Calculations on a neutral vacancy on the Zr sublattice (site 1 of 2) in HfZr3O8 (Pmm2) (24-atom supercell, elemental reference states) with DFT-PBE yield a defect formation energy of 16.03 eV.
Calculations on a neutral vacancy on the Pt sublattice (next to 8 Pt and 4 Sn) in Pt6GaSn (P4/mmm) (32-atom supercell, elemental reference states) with DFT-PBE yield a defect formation energy of 0.82 eV.
Calculations on a neutral vacancy on the Ti sublattice (site 3 of 4) in ZrTi7N4 (Amm2) (24-atom supercell, elemental reference states) with PET-MAD-S 1.6 (machine-learned potential) yield a defect formation energy of 3.51 eV.
Calculations on a neutral vacancy on the Pt sublattice in cooperite (PtS) (32-atom supercell at -1% equibiaxial strain parallel to (001), Pt-rich growth conditions) with SevenNet-l3i5 (machine-learned potential) yield a defect formation energy of 0.85 eV.
Calculations on a neutral vacancy on the Hf sublattice in Hf2InC MAX phase (P63/mmc) (32-atom supercell, elemental reference states) with DFT (LDA) (remark: doubtful: it includes the strain energy of another functional's geometry) yield a defect formation energy of 5.65 eV.
Calculations on a neutral vacancy on the N sublattice (next to 4 Hf and 2 Ti) in HfTiN2 (P4/mmm) (32-atom supercell, elemental reference states) with PET-OMAD-S (machine-learned potential) yield a defect formation energy of 3.46 eV.
With DFT (LDA), we obtain for a neutral vacancy on the Ni sublattice (next to 3 Ni and 3 Se) in CuNiSe2 (P3m1) (36-atom supercell, elemental reference states) (remark: doubtful: it includes the strain energy of another functional's geometry) a defect formation energy of 0.47 eV.
With DFT-r2SCAN, we obtain for a neutral Ge vacancy (site 5 of 5) in Ge5SiN8 (Pm) (28-atom cell, from the pure elements) (remark: doubtful: it includes the strain energy of another functional's geometry) a defect formation energy of 9.43 eV.
With PBEsol+D3, we obtain for a neutral Ga interstitial in InGa3Se3S (P3m1) (32-atom cell, from the pure elements) (remark: doubtful: it includes the strain energy of another functional's geometry) a defect formation energy of 1.24 eV.
With WC, we obtain for neutral Zn on the Mg site (site 2 of 3) in Mg3CdZn2O6 (P3m1) (36-atom supercell, elemental reference states) (remark: doubtful: it includes the strain energy of another functional's geometry) a defect formation energy of 2.43 eV.
Calculations on a neutral interstitial H atom in demicheleite-(Cl) (BiSCl) (24-atom supercell, elemental reference states) with SevenNet-0+D3(BJ) (machine-learned potential) yield a defect formation energy of 0.19 eV.
With DFT-PBEsol, we obtain for a neutral vacancy on the Sc sublattice in ScLiSn (F-43m) (24-atom supercell, elemental reference states) (remark: doubtful: it includes the strain energy of another functional's geometry) a defect formation energy of 0.76 eV.